We ran hybrid DFT (HSE06) on monoclinic LiO5PZr (C2/c, monoclinic) and found that its calculated smallest direct band-gap energy E<sub>g</sub>,dir is 6.21 eV and its calculated E<sub>g</sub> (with SOC) is 6.18 eV.